[DFT (PBEsol)] ω-Fe [P6/mmm] (remark: doubtful): density of states within about 0.2 eV of the Fermi level = 1.071 states/eV per atom, mean Fermi velocity = 2.886 10⁵ m/s, spin polarisation near the Fermi level = 27.32 %, largest spin moment on one atom = 1.323 μB; vs observed: Fe (γ, Fm-3m): ordered moment = 0.7 μB (for Fe, neutron diffraction)
[WC] BaMg2Au [R3m, rhombohedral]: density of states within about 0.2 eV of the Fermi level = 0.630 states/eV per atom, mean Fermi velocity = 5.027 10⁵ m/s